First-principles data

r²SCAN predicts that orthorhombic ZnPt2Ba2 (space group Immm, No. 71) has an electrical resistivity at 300 K of 43.2 micro-ohm cm.